According to DFT-r2SCAN, tetragonal Ba$_{2}$GaO$_{3}$Cl in P4/nmm, No. 129 (remark: without LO-TO splitting) has a highest Γ-point phonon frequency of 604 cm⁻¹.
At the DFT-HSE06 level, IrZn2Ge in P63/mmc (remark: without LO-TO splitting) shows a highest Γ-point phonon frequency of 273 cm⁻¹.
According to MACE-MPA-0 (machine-learned potential), trigonal ZrMn$_{2}$O$_{6}$ in P$\bar{3}$1m, No. 162 (remark: not the ground state; without LO-TO splitting) has a highest Γ-point phonon frequency of 676 cm⁻¹.
According to MACE-MPA-0 (machine-learned potential), tetragonal Ti$_{2}$Tl in I4/mmm, No. 139 (remark: without LO-TO splitting) has a highest Γ-point phonon frequency of 215 cm⁻¹.